Computed values

r2SCAN meta-GGA gives AgCu(SO4)2 in R-3 a distance between the nearest sulfur and oxygen atoms of 1.46 Å, a distance between the nearest copper and oxygen atoms of 1.98 Å and a distance between the nearest silver and oxygen atoms of 2.74 Å.

r2SCAN meta-GGA predicts that Mn3Au7 in C2/m has an unsigned on-site spin magnetic moment (Mn, w/ SOC) of 4.29 μB.